DFT results

r²SCAN ΔSCF on r²SCAN+rVV10 geometries run on hydroxylated m-HfO2(-111) with 2.3 terminal OH, 2.3 bridging OH and 2.3 H2O per nm², surface Hf atom (bonded to 7 O; 2.0 Å below the adsorbate-free surface's top heavy atom) beside intact adsorbed Hf(NMe2)4, adsorbed at a surface density of 0.76 × 10¹⁴ per cm² (remark: its lab check passed, but had no case like this; at best metastable, as a reacted form is lower; a bond of the surface opens; less sure for a transition metal in a compound) finished: Hf 4f7/2 BE shift from the substrate signal = 0.23 eV, initial-state term of ΔE_B(Hf 4f7/2) relative to the substrate line = 0.12 eV, final-state contribution to the Hf 4f7/2 core-level shift relative to the substrate peak = 0.11 eV